Simulation summary

Within r²SCAN+U, Fe1 Mg2 O6 W1 (P1) is found to have a minimum W–O interatomic distance of 1.87 Å, a minimum Fe–O interatomic distance of 1.98 Å and a minimum Mg–O interatomic distance of 2.00 Å. Within r²SCAN+rVV10, NaSrHoBr6 (P-31c) is found to have a minimum Ho–Br interatomic distance of 2.78 Å, a minimum Na–Br interatomic distance of 2.99 Å and a minimum Sr–Br interatomic distance of 3.03 Å.